| Crystal | System | Theory | Change in WF height from 0 to 180.44 fs [Å] | Change in WF height from 0 to 249.09 fs [Å] |
|---|---|---|---|---|
| surface obtained by adding 7.1 F atoms per nm² to bare W(110) | recoil ejection of WF from the surface, WF incl. shared ligands, outward surface-normal recoil of 11.99 eV (one trajectory), 10 W-W, 1 W-F, 1 F-W surface bonds, W 1.55 Å below the top atom, 0.85 nm² cell, 0 K | r²SCAN molecular dynamics | 3.51 | 4.00 |